Calculated properties

RPBE//r2SCAN+rVV10 run on H/Si(111), neutral S atom on Si's site, 1.15 nm² simulation cell (remark: r2SCAN+rVV10 missed its lab check) finished: segregation energy from the eighth atomic layer to the second atomic layer (negative if favourable) = 0.13 eV, segregation energy from the eighth atomic layer to the third atomic layer (negative if favourable) = 0.06 eV, segregation energy from the eighth atomic layer to the top atomic layer, with that site's H gone to the gas as ½ H2 (negative if favourable) = -1.43 eV